Computed values

With DFT-r2SCAN, we obtain for beta′-AgZn [Pm-3m] a Re(ε) at 633 nm of -12 and an Im(ε) at 633 nm of 2.8. Calculations on Ca₂Ga₃Si [Pmm2, No. 25] with DFT-r2SCAN yield a Re(ε) at 633 nm of 21 and an Im(ε) at 633 nm of 15.